Computed values

compound, system, method, remark, "energy of the transition state less that on the clean surface, both relative to the gas [eV]"
reaction Ru(Me-amd)2(CO)2* → Ru(Me-amd)2(CO)* + CO* on Ru(0001) precovered with 5.0 O per nm², "1.59 nm² cell, Me-amd: N,N'-dimethylacetamidinate", rev-vdW-DF2, this method missed its lab check on clean surfaces' barriers; the clean surface was searched harder than the layer, 1.10
the reaction NH3* → NH2* + H* on Mo(321) precovered with 1.2 C6H6 per nm², 1.67 nm² cell, r²SCAN+rVV10//rev-vdW-DF2, the same calculation in rev-vdW-DF2 missed its lab check on clean surfaces' barriers; the clean surface's cell may differ in width, 0.07
SiH₃N(CH₃)₂* → SiH₂N(CH₃)₂* + H* on Ni/Si-terminated NiSi(111) with 2.6 preadsorbed PF₃ per nm², periodic surface cell of 1.16 square nanometres, RPBE//rev-vdW-DF2, "the saddle has no imaginary mode on a rigid slab; the layer rearranges into a higher form than its reference, and a lower one may exist; it binds differently on the clean surface; the clean surface's value is doubtful", 0.98
Cl transfer to the surface (Ta(CH₃)₃Cl₂* → Ta(CH₃)₃Cl* + Cl*) on the Al-terminated Al₃Ta(110) slab with a preadsorbed Ta layer of 17.9 atoms nm⁻², periodic surface cell of 1.4 square nanometres, optB88-vdW//rev-vdW-DF2, the same calculation in rev-vdW-DF2 missed its lab check on clean surfaces' barriers; it binds differently on the clean surface, -4.71
Ir(CH₂CHCH₂)₃* dissociation to Ir(CH₂CHCH₂)₂(CH₂CHCH)* + H* on O/Ir(211) with 7.7 O atoms/nm², periodic surface cell of 1.82 square nanometres, r²SCAN+rVV10//rev-vdW-DF2, the same calculation in rev-vdW-DF2 missed its lab check on clean surfaces' barriers; it binds differently on the clean surface, 3.78
H transfer to the surface (SiH₃N(CH₃)₂* → SiH₂N(CH₃)₂* + H*) on the Si-terminated NbSi₂(101̄2) slab with a preadsorbed F layer of 16.3 atoms nm⁻², periodic surface cell of 1.53 square nanometres, rev-vdW-DF2, "this method missed its lab check on clean surfaces' barriers; the layer has a lower arrangement that the search missed; the surface itself rearranges; the layer rearranges into a higher form than its reference, and a lower one may exist; may include a further rebuilding of the surface; it binds differently on the clean surface", 2.04
the reaction HCOOH* → HCOO* + H* on Rh(111) precovered with 9.9 F per nm², 1.01 nm² cell, rev-vdW-DF2, "this method missed its lab check on clean surfaces' barriers; the barrier may be too high, as the path starts above the reactants' lowest state; the clean surface's value is doubtful", 0.43
"surface reaction of adsorbed SiH₄ with adsorbed Cl, giving adsorbed SiH₃ and HCl, on Si-terminated tetragonal MoSi₂(112) carrying 8.1 pre-adsorbed Cl per nm²", periodic surface cell of 1.24 square nanometres, rev-vdW-DF2, "this method missed its lab check on clean surfaces' barriers; the layer has a lower arrangement that the search missed; the barrier may be too high, as the path starts above the reactants' lowest state; the surface itself rearranges; the layer rearranges into a higher form than its reference, and a lower one may exist; may include a further rebuilding of the surface", 1.66
reaction Al(CH3CH(CH2)CH3)3* → Al(CH3CH(CH2)CH3)2* + CH3CH(CH2)CH3* on Al/Ni-terminated NiAl(110) precovered with 1.8 CH3CH(CH2)CH3 per nm², periodic surface cell of 1.64 square nanometres, RPBE//rev-vdW-DF2, the clean surface's value is doubtful, 0.39
elementary step CO₂* → CO* + O* on the CO-precovered (7.8 per nm²) Si-terminated NiSi₂(111) surface, periodic surface cell of 1.15 square nanometres, rev-vdW-DF2, "this method missed its lab check on clean surfaces' barriers; the layer has a lower arrangement that the search missed; the barrier may be too high, as the path starts above the reactants' lowest state; the surface itself rearranges; the layer rearranges into a higher form than its reference, and a lower one may exist; the layer is metastable", 0.06
the reaction Al(CH3)3* → Al(CH3)2* + CH3* on Al-terminated RuAl(100) precovered with 1.9 dmbd per nm², "1.61 nm² cell, dmbd: 2,3-dimethylbutadiene", optB88-vdW//rev-vdW-DF2, the same calculation in rev-vdW-DF2 missed its lab check on clean surfaces' barriers; the clean surface's cell may differ in width, 0.49
SiH₂I₂* scission to SiH₂I* + I* on Si-terminated IrSi (011) (axis convention b < a < c) precovered by 19.1 Ir nm⁻², periodic surface cell of 1.57 square nanometres, optB88-vdW//rev-vdW-DF2, the same calculation in rev-vdW-DF2 missed its lab check on clean surfaces' barriers; the surface itself rearranges; the saddle is mainly another motion than the bond's breaking; the clean surface's value is doubtful, -0.69